First-principles data

- quartz-type GeO2, Ag_Ge defect, best-case growth conditions for incorporation, μ_Ag = 0 eV and μ_Ge = -3.08 eV with the elemental standard states as zero: r2SCAN with HSE06 band edges (remark: an unsure finite-size correction; not checked against measurements) E_f(q = -3, E_F = E_VBM) 17.21 eV
- cubic ordered In0.25Al0.75As [P-43m], Au_Al defect, ordered alloy, under the most favorable growth conditions for the defect, Δμ_Au = 0 eV and Δμ_Al = -1.17 eV relative to the elemental phases: r2SCAN with HSE06 band edges (remark: not checked against measurements) E_f(q = -1, E_F = E_VBM) 2.42 eV, E_f(q = -2, E_F = E_VBM) 3.67 eV, formation energy for E_F in the middle of the band gap 1.35 eV
- CdI2-type HfS2, Au_i defect, growth conditions chosen to minimise the dopant's formation energy, Au chemical potential 0 eV referenced to the element: r2SCAN+rVV10 with HSE06 band edges (remark: not converged with the cell's size; a lower state may be missing; not checked against measurements) E_f(q = +3, E_F = E_VBM) -0.93 eV